{"formula": "mono-Cl-terminated Si(100)-(2×1) (one Cl bonded to each dimer atom)", "case": "etch step (*Si)2(*SiCl)Si• + BCl3(g) → (*Si)2(*SiCl)SiCl + BCl2(g) (the dangling bond taking Cl from BCl3), 1.18 nm² cell", "xc": "rev-vdW-DF2//r2SCAN+rVV10", "remark": "r2SCAN+rVV10 missed its lab check on barriers; semilocal DFT tends to lower or remove radicals' barriers", "intrinsic activation energy (relative to the adsorbed reactant) [eV]": 1.01, "transition-state energy vs. reactants at infinite separation [eV]": 0.71, "reverse barrier from the adsorbed products [eV]": 0.00, "highest overall barrier between any state and a later state, with the desorption step counted [eV]": 1.23}
{"formula": "α-cristobalite SiO₂(101) with 4.9 Q3 silanols (single Si-OH) per nm²", "case": "reaction O-H* + SiPh(OMe)3 → O-Si(OMe)3* + C6H6 (first ligand exchange), 1.63 nm² cell", "xc": "rev-vdW-DF2//r2SCAN+rVV10", "remark": "r2SCAN+rVV10 missed its lab check on barriers", "activation barrier from the adsorbed state [eV]": 1.60, "saddle-point energy relative to the separated reactants [eV]": 0.58, "reverse barrier from the adsorbed products [eV]": 2.57, "energetic span δE, max(Ej − Ei) with state j after state i, desorption included [eV]": 1.60}